DFT results

YAl3N4 [Cm, No. 8], Pb-on-Y substitution (Pb_Y), alloy with ordered site occupancies
functional: r2SCAN
remark: this charge state isn't settled
distance from the Pb atom to its nearest neighbour, N (charge +1): 2.10 Å
displacement of the Pb atom from the lattice site (charge +1): 0.05 Å
distance from the Pb atom to its nearest neighbour, N (charge -1): 2.23 Å
displacement of the Pb atom from the lattice site (charge -1): 0.19 Å